Simulation summary

Within DFT-PBEsol, Ti segregated to a substitutional site at the Σ5 (210)[001] STGB in fcc Cu (1 Ti atom per 0.14 nm² of GB, loaded normal to the GB at 0 K, lateral dimensions fixed, 30-site bicrystal, minimum width 3.6 Å, GB spacing 12 Å, strain relative to the clean bicrystal length, tension positive) is found to have a tensile stress at 0% strain of 0.4 GPa, a tensile stress at 3% strain of 5.8 GPa, a tensile stress at 6% strain of 10.0 GPa, a tensile stress at 9% strain of 13.5 GPa, a tensile stress at 12% strain of 16.0 GPa and a tensile stress at 15% strain of 17.7 GPa.